Computed values

compound; case; functional; remark; log10 of the net turnover frequency in s⁻¹ at 150 °C, neglecting competing reactions; log10 of the net turnover frequency in s⁻¹ at 250 °C, neglecting competing reactions; log10 of the net turnover frequency in s⁻¹ at 350 °C, neglecting competing reactions; log10 of the net turnover frequency in s⁻¹ at 450 °C, neglecting competing reactions
clean distorted cubic-phase TaN(100); reaction SiMe2(NMe2)2 → SiMe2(NMe2)* + NMe2* (SiMe2(NMe2)2 = bis(dimethylamino)dimethylsilane), 1.54 nm² surface unit cell, gas-phase pressure of 10 Pa; transition-state theory on optB88-vdW//r2SCAN+rVV10; "r2SCAN+rVV10 missed its lab check on sticking probabilities; a structure isn't fully relaxed; its electronic state is in doubt; the ideal slab's distortion is peculiar to this cell; the product can fall back, so it assumes a further step that takes 1 s"; 1.4; 1.4; 0.7; -1.6
OH-passivated 4H-SiC(0001) (one Si–OH bond per topmost Si); reaction O-H* + Ru(dmbd)(CO)3 → O-Ru(CO)3(dmbd·H)* (Ru(dmbd)(CO)3 = tricarbonyl(2,3-dimethylbutadiene)ruthenium), 0.98 nm² surface unit cell, gas-phase pressure of 10 Pa; transition-state theory on ωB97M-V//r2SCAN+rVV10; "r2SCAN+rVV10 missed its lab check on sticking probabilities; on the hexagonally stacked one of this polytype's two terraces; the product can fall back, so it assumes a further step that takes 1 s; with estimated vibrations"; -25.0; -23.3; -22.2; -21.3
amorphous SiO2 surface with an OH density of 4.1 nm⁻²; "reaction C4H11O2Si* + H2 → C4H12O2Si + H* at a full inhibitor layer of butyltrihydroxysilane (bound by Si(nBu)(OH)3 + H* → SiC4H11O2* + H2O; 2.8 per nm²), 1.45 nm² surface unit cell, gas-phase pressure of 10 Pa"; transition-state theory on ωB97M-V//r2SCAN+rVV10; "r2SCAN+rVV10 missed its lab check on layers' densities and losses; one patch of a glass that a learned potential made; the slab has a lower form"; -29.5; -23.3; -19.2; -16.1
aminated monoclinic HfO2(001), with 3.8 bridging NH2 and 3.8 bridging OH per nm²; reaction N-H* + Hf(NMe2)4 → N-Hf(NMe2)3* + HNMe2 (Hf(NMe2)4 = tetrakis(dimethylamido)hafnium), 1.06 nm² cell, gas at 10 Pa; transition-state theory on ωB97M-V//r2SCAN+rVV10; "r2SCAN+rVV10 missed its lab check on sticking probabilities; crowded by its periodic images; the slab has a lower form; with estimated vibrations"; 4.1; 3.6; 2.2; 1.1